DFT results

| Compound | System | Functional | Remark | Binding energy of Cl relative to a free Cl atom (positive if bound), charge state +1 before and after binding [eV] |
|---|---|---|---|---|
| an O vacancy with added Cl near the interface of amorphous SiO2 on amorphous InGaZnO4 (model 2) | 2.3 Å into the amorphous InGaZnO4 from interface 1 | HSE06 | one site in one model; not checked against measurements | 3.64 |